First-principles data

At the r2SCAN+rVV10 level, pyridine adsorbed on bare bixbyite Y2O3(111) (adsorbed without dissociation, 0.52/nm²) shows a shortest bond from adsorbate C to surface Y of 3.04 Å, a shortest bond from adsorbate N to surface Y of 2.66 Å and a largest-magnitude change in C-N bond length on adsorption (signed) of 0.012 Å.